First-principles data

PBE run on rhombohedral Al3GaS6 [#146], +1.5% uniaxial strain parallel to [0001] finished: average lateral strain = -0.309 %
PBEsol run on tetragonal MgCdTe2 [#122], +2% uniaxial strain parallel to [001] finished: average lateral strain = -0.808 %
r2SCAN run on rhombohedral In2Ga2P3As [#160], +1% uniaxial strain parallel to [0001] finished: average lateral strain = -0.212 %
PBE+D3(BJ) run on trigonal MoReSn2S8 [#156], -1.2% uniaxial strain parallel to [11-20] finished: average lateral strain = 0.338 %
PBEsol run on tetragonal Sr3HfTiO7 [#107], -1.5% uniaxial strain parallel to [001] finished: average lateral strain = 0.344 %
PBE run on tetragonal HfZrO4 (HZO) [#115], +1% uniaxial strain parallel to [001] finished: average lateral strain = -0.093 %
PBEsol run on trigonal GaAlN2 [#156], +1% uniaxial strain parallel to [11-20] finished: average lateral strain = -0.249 %
PBEsol run on SiGeO4 [I41md], -1% uniaxial strain along [001] finished: average lateral strain = 0.343 %
PBEsol run on trigonal InGaPAs [#156], +0.75% uniaxial strain parallel to [0001] finished: average lateral strain = -0.148 %
PBE run on trigonal YSc2N3 [#164], -0.8% uniaxial strain parallel to [1-100] finished: average lateral strain = 0.163 %
r2SCAN run on trigonal SnSi2CGe2 [#156], -1% uniaxial strain parallel to [0001] finished: average lateral strain = 0.172 %
PBEsol run on δ′-niobium mononitride [#194], +0.8% uniaxial strain parallel to [0001] finished: average lateral strain = -0.167 %